Calculated properties

Crystal, Functional, Remark, Result
"CHCHCHCHCH(a) → CHCHCH(a) + C₂H₂(a), RhAl(110), Al/Rh termination", rev-vdW-DF2, this method missed its lab check, activation energy from the adsorbed reactant 0.97 eV
the reaction SiCl4* → SiCl3* + Cl* on Mo(110), optB88-vdW//rev-vdW-DF2, the same calculation in rev-vdW-DF2 missed its lab check; the saddle is mainly another motion than the bond's breaking; further bonds break past the saddle, activation energy from the adsorbed reactant 0.07 eV; apparent activation energy relative to the gas-phase reactant -0.63 eV